Computed values

DFT (r2SCAN) run on WTiSi₃C₅ (P3m1, #156) finished: volume per atom = 11.4 Å³/atom
rev-vdW-DF2 run on Ge₄C (C2/m, #12) (remark: doubtful: it includes the strain energy of another functional's geometry) finished: E_f = 0.39 eV/atom